Task: estimate the r2SCAN+rVV10 result for the ligand transfer Cl* + Hhfac → hfac* + HCl, which hands hfac to a top Ga atom (originally bonded to 3 N and 2 Cl) on GaN(0001):Cl (3 Cl per 4 top Ga) (1.05 nm² cell) (remark: the polar slab has an unscreened field).
Answer: O-Ga distance at the transition state (a bond that the reaction forms) 1.99 Å, H-Cl distance at the transition state (a bond that the reaction forms) 1.32 Å, H-O distance at the transition state (a bond that the reaction breaks) 1.98 Å and lower bound on the transition state's imaginary frequency 349 cm-1